{"compound": "pyrite-type SiO2", "method": "DFT-r2SCAN", "density ρ [g/cm3]": 4.545, "nearest-neighbor distance averaged over all atoms [angstrom]": 1.816, "lattice parameter along the a axis [angstrom]": 4.445, "average distance from the Si site to its 6 nearest neighbors [angstrom]": 1.816, "experiment": "SiO2 (hexagonal): density 2650 kg/m³ (298 K)"}